Simulation summary

AM05 predicts that Cs$_{3}$SO$_{4}$H [#215] (remark: without LO-TO splitting) has a highest zone-center phonon frequency of 1034 cm-1.
DFT (PBEsol) predicts that Pb4CdSTe4 [R-3m] (at 6 GPa) (remark: without LO-TO splitting) has a highest zone-center phonon frequency of 210 cm-1.
PET-OMat-S (machine-learned potential) gives CuPt-ordered In$_{2}$SbAs [#160] (remark: without LO-TO splitting) a highest zone-center phonon frequency of 191 cm-1.
DFT (PBEsol) predicts that Ba$_{4}$Zn$_{3}$AgGe$_{4}$ [#121] (remark: without LO-TO splitting) has a highest zone-center phonon frequency of 170 cm-1.
PET-MAD-S 1.6 (machine-learned potential) predicts that Na2LaBiTe4 [P2/m] (remark: without LO-TO splitting) has a highest zone-center phonon frequency of 145 cm-1.
PET-OMat-S (machine-learned potential) gives In2Al3As3Sb2 [Imm2] (remark: without LO-TO splitting) a highest zone-center phonon frequency of 338 cm-1.
r2SCAN meta-GGA predicts that LuCuSn [#186] (remark: without LO-TO splitting) has a highest zone-center phonon frequency of 189 cm-1.
MACE-MPA-0 (machine-learned potential) predicts that B19 MoIr [Pmma] (remark: without LO-TO splitting) has a highest zone-center phonon frequency of 193 cm-1.
MACE-MPA-0 (machine-learned potential) gives PtAgCu2 [Fm-3m] (remark: without LO-TO splitting) a highest zone-center phonon frequency of 186 cm-1.
r2SCAN meta-GGA predicts that Nb$_{3}$WO$_{8}$ [#221] (+1.6% axial strain in the [111] direction) (remark: without LO-TO splitting) has a highest zone-center phonon frequency of 553 cm-1.
DFT (PBEsol) predicts that WTaNbRu$_{3}$ [#99] (remark: without LO-TO splitting) has a highest zone-center phonon frequency of 201 cm-1.
r2SCAN meta-GGA predicts that InAl$_{3}$As$_{2}$SbP [#6] (remark: without LO-TO splitting) has a highest zone-center phonon frequency of 380 cm-1.
DFT (PBEsol) gives TiAu3 [Pm-3m] (remark: without LO-TO splitting) a highest zone-center phonon frequency of 166 cm-1.
HSE06 hybrid DFT predicts that NiCuTe [F-43m] (at 5 GPa) (remark: without LO-TO splitting) has a highest zone-center phonon frequency of 237 cm-1.
DFT-LDA predicts that Cs$_{2}$Cd$_{2}$SSe$_{2}$ [#12] ((100) in-plane biaxial strain of +2%) (remark: without LO-TO splitting) has a highest zone-center phonon frequency of 340 cm-1.
AM05 predicts that Sr$_{2}$CuZn [#160] (remark: without LO-TO splitting) has a highest zone-center phonon frequency of 189 cm-1.
DFT (PBEsol) gives Mg$_{2}$Pd$_{3}$Sn [#164] (remark: without LO-TO splitting) a highest zone-center phonon frequency of 270 cm-1.
r²SCAN+rVV10 predicts that ZrPtS$_{3}$Te [#156] (remark: without LO-TO splitting) has a highest zone-center phonon frequency of 335 cm-1.
DFT (PBEsol) predicts that Ag$_{3}$Cu [#25] (remark: without LO-TO splitting) has a highest zone-center phonon frequency of 199 cm-1.
r2SCAN meta-GGA predicts that MoSiGe [P3212] (at 3 GPa) (remark: without LO-TO splitting) has a highest zone-center phonon frequency of 364 cm-1.
DFT (PBEsol) predicts that RbKAuP [#40] (remark: without LO-TO splitting) has a highest zone-center phonon frequency of 315 cm-1.
SevenNet-0 (machine-learned potential) gives LaY$_{4}$Cu [#123] (remark: without LO-TO splitting) a highest zone-center phonon frequency of 137 cm-1.
DFT (PBEsol) gives MgCoB [P4/nmm] (remark: without LO-TO splitting) a highest zone-center phonon frequency of 549 cm-1.
PET-OMat-S (machine-learned potential) predicts that HgCd$_{3}$O$_{4}$ [#47] (+1.5% axial strain in the [010] direction) (remark: without LO-TO splitting) has a highest zone-center phonon frequency of 374 cm-1.